Computed values

With r²SCAN+rVV10, we obtain for SbTeI (space group #160) (anion: I) a reaction energy for hydrolysis to HI of 1.13 eV per H₂O.